DFT results

Compound & System & Method & Result \\
\hline
gaseous Ni(CO)3(py)⁺ & doublet, cation of: tricarbonyl(pyridine)nickel & ωB97X-D3(BJ) & highest Hirshfeld spin population on one carbonyl ligand 0.03; Hirshfeld spin population on the pyridine ligand 0.04 \\
gaseous Ni(CO)2(SMe2)⁺ & doublet, cation of: dicarbonyl(dimethyl sulfide)nickel & ωB97X-D3(BJ) & highest Hirshfeld spin population on one carbonyl ligand 0.03; Hirshfeld spin population on the dimethyl sulfide ligand 0.05 \\
gaseous Mo(CO)3(NH3)⁻ & doublet, anion of: amminetricarbonylmolybdenum & ωB97X-D3(BJ) & highest Hirshfeld spin population on one carbonyl ligand 0.07; Hirshfeld spin population on the NH3 ligand 0.22 \\
gaseous W(CO)3(N2)⁻ & doublet, anion of: tricarbonyl(dinitrogen)tungsten & ωB97X-D3(BJ) & highest Hirshfeld spin population on one carbonyl ligand 0.06; Hirshfeld spin population on the dinitrogen ligand 0.65 \\
gaseous Mo(CO)3(PF3)⁺ & doublet, cation of: tricarbonyl(trifluorophosphine)molybdenum & ωB97X-D3(BJ) & highest Hirshfeld spin population on one carbonyl ligand 0.10; Hirshfeld spin population on the trifluorophosphine ligand 0.07 \\
gaseous W(CO)5(NH3)⁻ & doublet, anion of: amminepentacarbonyltungsten & ωB97X-D3(BJ) & highest Hirshfeld spin population on one carbonyl ligand 0.19; Hirshfeld spin population on the NH3 ligand 0.21 \\
gaseous Mo(CO)5(PF3)⁻ & doublet, anion of: pentacarbonyl(trifluorophosphine)molybdenum & ωB97X-D3(BJ) & highest Hirshfeld spin population on one carbonyl ligand 0.15; Hirshfeld spin population on the trifluorophosphine ligand 0.42 \\
gaseous Co(CO)2(NO)(CNMe)⁺ & doublet, cation of: dicarbonyl(methyl isocyanide)(nitrosyl)cobalt & ωB97X-D3(BJ) & highest Hirshfeld spin population on one carbonyl ligand 0.02; Hirshfeld spin population on the nitrosyl ligand -0.79; Hirshfeld spin population on the methyl isocyanide ligand 0.04 \\
gaseous Mo(CO)3(PMe3)⁺ & doublet, cation of: tricarbonyl(trimethylphosphine)molybdenum & ωB97X-D3(BJ) & highest Hirshfeld spin population on one carbonyl ligand 0.16; Hirshfeld spin population of coordinated trimethylphosphine 0.07 \\
gaseous Fe(CO)3(CNMe)⁻ & doublet, anion of: tricarbonyl(methyl isocyanide)iron & ωB97X-D3(BJ) & highest Hirshfeld spin population on one carbonyl ligand 0.05; Hirshfeld spin population on the methyl isocyanide ligand -0.02 \\
gaseous W(CO)4(NH3)⁻ & doublet, anion of: amminetetracarbonyltungsten & ωB97X-D3(BJ) & highest Hirshfeld spin population on one carbonyl ligand 0.28; Hirshfeld spin population on the NH3 ligand 0.04 \\
gaseous CoH(CO)2 & name: dicarbonylhydridocobalt & ωB97X-D3(BJ) & highest Hirshfeld spin population on one carbonyl ligand 0.01 \\
gaseous Fe(CO)3(SMe2)⁻ & doublet, anion of: tricarbonyl(dimethyl sulfide)iron & ωB97X-D3(BJ) & highest Hirshfeld spin population on one carbonyl ligand 0.00; Hirshfeld spin population on the dimethyl sulfide ligand 0.05 \\
gaseous Mo(CO)4(N2)⁻ & doublet, anion of: tetracarbonyl(dinitrogen)molybdenum & ωB97X-D3(BJ) & highest Hirshfeld spin population on one carbonyl ligand 0.20; Hirshfeld spin population on the dinitrogen ligand 0.17 \\